Ga8SbP7 (#216) by r2SCAN => V/N 21 A^3/atom
InAl4As2P3 (#160) by PBEsol (remark: without LO-TO splitting) => highest phonon wavenumber at q = 0 (without LO–TO splitting) 449 1/cm